First-principles data

formula; symmetry; system; method; atomic volume [Å³/atom]
ordered Rb0.5K0.5TlCl2; P2/m, monoclinic; -; LDA; 30.1
HfTaGaC; P-3m1, trigonal; (11-20) in-plane biaxial strain of +1%; r2SCAN+SOC; 15.3